Calculated properties

According to HSE06 hybrid DFT, Ce2Pt4ZnSn3 (P-4m2) (-2.25% biaxial strain in the (110) plane) has a magnetization M of 0.23 μB per atom.